Simulation summary

crystal  symmetry  method  result
Cs$_2$NiCrS$_4$  Fddd, no. 70  r²SCAN+rVV10  field gradient Vzz (S) -3.64 ×10²¹ V/m²; field gradient's asymmetry (S) 0.24; quadrupole coupling size (S) 6.11 MHz; highest NQR line (S) 3.09 MHz
Sr$_3$Zn$_2$Al$_3$  Cmcm, no. 63  DFT (r2SCAN)  field gradient Vzz (Zn) -4.31 ×10²¹ V/m²; field gradient's asymmetry (Zn) 0.51; quadrupole coupling size (Zn) 12.7 MHz; highest NQR line (Zn) 3.64 MHz
TlFeHfS$_3$  Cmcm, no. 63  DFT (r2SCAN)  field gradient Vzz (Tl) -4.84 ×10²¹ V/m²; field gradient's asymmetry (Tl) 0.05; field gradient Vzz (Fe) 3.05 ×10²¹ V/m²; field gradient's asymmetry (Fe) 0.43; field gradient Vzz (Hf) 5.22 ×10²¹ V/m²; field gradient's asymmetry (Hf) 0.79
rubidium phosphide  P6$_3$/mmc, no. 194  r²SCAN+rVV10  field gradient Vzz (P) 0.79 ×10²¹ V/m²; field gradient's asymmetry (P) 0.00